First-principles data

* cubic KTaN₂ (#227): LDA electron effective mass 0.45 electron masses